At the rev-vdW-DF2 level, CCHCHO* on Pt(111) (remark: this method missed its lab check) shows a formation energy relative to CH₄(g), H₂O(g) and H₂(g) of 3.64 eV.
At the rev-vdW-DF2 level, AlCl₂ on Al-terminated ZrAl₃(110) with the ZrAl₃-type (D0₂₃) structure (remark: this method missed its lab check) shows a formation energy w.r.t. Al(s) + HCl(g) + H₂(g) of -3.40 eV.
According to optB88-vdW//rev-vdW-DF2, NH₂NH* on Rh(111) with C5H5 preadsorbed at 1.9 nm⁻² (1.57 nm² of surface per periodic cell) (remark: the same calculation in rev-vdW-DF2 missed its lab check on clean surfaces) has an E_f (vs. NH₃(g), H₂(g)) of 0.78 eV.
At the r²SCAN level, a near-interfacial V_Si center in a Si₂N₂O-on-Si(001) stack (0.9 Å into the Si from interface 1, at a site bonded to 2 N + 2 Si, Fermi level at the VBM of Si, against Si) (remark: one site in one model; a nearby site is lower; a lower state of another sort isn't counted; includes a wider rearrangement of the stack; the carrier is trapped on other atoms nearby; its rebonding leaves an atom further out short of a bond; not checked against measurements) shows a ΔE_f, charge state +1 of 3.89 eV, a ΔE_f, charge state 0 of 4.08 eV and a ΔE_f, charge state -1 of 4.75 eV.
At the r2SCAN+rVV10//rev-vdW-DF2 level, MoF adsorbed on Si-terminated Mo₃Si(110) with 14.8 × 10¹⁴ atoms/cm² of predeposited Si (1.35 nm² of surface per periodic cell) (remark: the same calculation in rev-vdW-DF2 missed its lab check on clean surfaces; the surface itself rearranges; the layer has a lower arrangement that the search missed) shows a formation energy w.r.t. Mo(s) + HF(g) + H₂(g) of -1.12 eV and an adsorption energy difference from the bare surface (positive if weaker) of -0.64 eV.
At the r2SCAN+rVV10//rev-vdW-DF2 level, CH₃O on acac-precovered Mo(321) (1.8 acac/nm²) (1.67 nm² cell, acac: acetylacetonate) (remark: the same calculation in rev-vdW-DF2 missed its lab check on clean surfaces; the layer has a lower arrangement that the search missed) shows a formation energy relative to CH₄(g), H₂O(g) and H₂(g) of -0.91 eV.
At the HISS level, an In vacancy near the interface of HfO2 on In-terminated InAs(001) (3.5 Å into the InAs from interface 2, the lower cation-terminated (001) face of InAs against HfO2, at a site bonded to 4 As, Fermi level at the VBM of InAs, against tetragonal In) (remark: one site in one model; a hybrid's energy for a metal is a doubtful reference; not checked against measurements) shows a ΔE_f, charge state 0 of 3.34 eV and a ΔE_f, charge state -2 of 4.79 eV.
At the r²SCAN level, an interstitial O atom near the interface of an Al₂O₃ layer on Si(001) (1.9 Å into the Si from interface 2, the lower (001) face of Si against Al2O3, bonded to 2 Si at charge 0, bonded to 2 Si at charge -2, Fermi level at the VBM of Si, against O2 molecules) (remark: one site in one model; includes a wider rearrangement of the stack; its rebonding leaves an atom further out short of a bond; not converged with the cell's size; its depth differs with its charge; not checked against measurements) shows a ΔE_f, charge state -2 of -1.69 eV.
According to HSE06, V_Ge near the SiO₂/Si₀.₂₅Ge₀.₇₅(001) interface (Si₀.₂₅Ge₀.₇₅ strain-relaxed) (4.7 Å deep on the Si₀.₂₅Ge₀.₇₅ side of interface 2, site with 3 Ge and 1 Si bonds, E_F = E_VBM(Si₀.₂₅Ge₀.₇₅), μ from Ge) (remark: one site in one model; includes a wider rearrangement of the stack; not converged with the cell's size; a broken-symmetry spin state; not checked against measurements) has a ΔE_f, charge state -2 of 4.03 eV.
According to r²SCAN, substitutional nitrogen (N_O) near the interface in an amorphous HfO₂-on-InGa₃Zn₂O₈ stack, both layers amorphous (0.1 Å into the amorphous InGa3Zn2O8 from interface 1, at a site bonded to 2 Hf + 1 In, Fermi level at the VBM of amorphous InGa3Zn2O8, against N2 molecules and O2 molecules) (remark: one site in one model; includes a wider rearrangement of the stack; not converged with the cell's size; its depth differs with its charge; not checked against measurements) has a ΔE_f, charge state +1 of 2.71 eV.
According to r2SCAN+rVV10//rev-vdW-DF2, IrF adsorbed on Si-terminated IrSi(011) (b < a < c) precovered with 10.2 F nm⁻² (1.57 nm² of surface per periodic cell) (remark: the same calculation in rev-vdW-DF2 missed its lab check on clean surfaces; the surface itself rearranges; the layer rearranges into a lower form than its reference; the search may have missed a lower arrangement of the layer; may include a further rebuilding of the surface) has a formation energy w.r.t. Ir(s) + HF(g) + H₂(g) of 2.40 eV and an adsorption energy difference from the bare surface (positive if weaker) of 1.72 eV.
At the DD-PBE0 level, Cl_O in amorphous In-Ga-Zn-O (In:Ga:Zn = 5:1:6) (threefold O site in the pristine host with Ga at 1.82 Å and In at 2.13 and 2.19 Å, E_F = E_C, ½Cl₂ and ½O₂ as references) (remark: a learned potential made the glass; not checked against measurements; one site in one model; the ion has left its site, so it's more like an interstitial near a neutral vacancy; includes a lasting rearrangement of the glass) shows a ΔE_f (charge -1) of 3.53 eV.